PbGe₅Se₆ (P6̄2m, #189); PET-OMat-S (machine-learned potential) (remark: doubtful: the cell and its end members may not have kept one structure); mixing energy relative to PbSe and GeSe in the P63/mmc structure 17.15 meV atom⁻¹